GeN2Sr (I-42d) by evGW0@PBEsol → theoretical direct gap E_g,dir 3.935 eV
Al4As2InP3 (Imm2) by DFT-LDA → theoretical direct gap E_g,dir 1.547 eV
ordered In0.25Ga0.75P (Pm), under 3 GPa pressure by GGA-PBEsol → theoretical direct gap E_g,dir 1.083 eV
Br2Cl4Cs2Se (I4/mmm) by HISS → theoretical direct gap E_g,dir 3.609 eV, hole effective mass (harmonic mean over directions) 1.580 mₑ, Hill-averaged shear modulus G_H 5.59 GPa, Young's modulus E in the Hill approximation 14.03 GPa, stiffness matrix element C11 18.72 GPa, stiffness matrix element C12 4.81 GPa
cadmium oxide (CdO) (F-43m), under 3 GPa pressure by TPSSh → theoretical direct gap E_g,dir 0.475 eV; vs expt.: CdO (rocksalt, Fm-3m) at ambient pressure: smallest direct gap 2.35 eV (direct optical gap)
Ag2CuO4Sb (P1) by r²SCAN (remark: doubtful: the gap is so narrow that the bands may be crossed or inverted) → theoretical direct gap E_g,dir 0.402 eV
Al2AsIn3P4 (R3m) by r²SCAN → theoretical direct gap E_g,dir 1.586 eV
zinc-blende SiGe (F-43m), at 4.5 GPa by AM05 → theoretical direct gap E_g,dir 2.150 eV